r²SCAN gives Ba5Ge2As (I4/mcm, No. 140) an electrons per atom (filled shells, Ba 5p) of 6.0, a band centre from the valence band top (filled shells, Ba 5p) of -14.33 eV, an electrons per atom (filled shells, Ge 4s) of 1.7, a band centre from the valence band top (filled shells, Ge 4s) of -7.63 eV, an electrons per atom (filled shells, Ge 4p) of 4.0 and a band centre from the valence band top (filled shells, Ge 4p) of -1.45 eV.